{"formula": "Ba3In2As2P2", "sg": "Cm", "case": "+1.5% biaxial strain in the (001) plane", "xc": "hybrid DFT (HSE06)", "remark": "doubtful: the result may have an error that comes from the set-up or the analysis", "lattice strain Δd/d_0 of the (001) planes [%]": 2.027}
{"formula": "La5CoSn", "sg": "P4/mmm", "case": "-1.2% biaxial strain in the (001) plane", "xc": "DFT (r2SCAN)", "lattice strain Δd/d_0 of the (001) planes [%]": 1.328}